Compound; Symmetry; Case; Theory; Remark; Result
La2AgZn4Ge3; C222; Sn_Ge (4-fold site), 1 in 9; r2SCAN+SOC; -; energy of substitution -0.06 eV
Tl2Pb2Se3; C2/m; -; GAM; doubtful: it includes the strain energy of another functional's geometry; enthalpy of formation -0.35 eV per atom
Hf6VAs2; P31m; Ta_Hf (12-fold site), 1 in 18; r2SCAN+SOC; -; density of states within about 0.4 eV of the Fermi energy 0.695 states/eV per atom
SnSi6CGe6; P1; neutral V_Ge (site 2 of 6), 28-atom cell; r2SCAN+SOC; -; density of states within about 0.4 eV of the Fermi energy 0.172 states/eV per atom
Rh2Pt4In3Sn5; Pm; -; PBEsol; -; "density of states within about 0.4 eV of the Fermi energy 0.376 states/eV per atom; E_mix (ref. RhPt2Sn4 and RhPt2In4, both R-3m) -27.02 meV per atom"
ordered Hg0.125Zn0.875S0.5Te0.5; P3m1; As_Te (site 4 of 4), 1 in 12; r²SCAN; -; "lattice constant a 4.070 Å; lattice constant c 27.16 Å; ⟨d⟩ from the doped site to its 4 NNs 2.382 Å; volume change per atom -1.384 %"
OsO2Cl2; I4/mmm; freestanding sheet, 1 layer; HSE06+D3(BJ); -; calculated VBM–CBM gap 0.00 eV
CaLa4Au5; P4/mmm; -; r²SCAN; -; V/N 26.3 Å3/atom